Computed values

compound & space group & theory & remark & computed energy band gap [eV] \\
\hline
Sm4Ti3O12 & R-3 & HSE06 & 4f levels left out & 4.5 \\
Ti$_{2}$SiN & R$\bar{3}$m & r2SCAN & - & 0.0 \\
Cs$_{2}$NaNi$_{3}$RhTe$_{6}$ & R$\bar{3}$m & HSE06 & - & 1.1 \\
KNaNb$_{2}$O$_{6}$ & R3 & DD-r2SCANH with spin-orbit coupling & - & 4.5 \\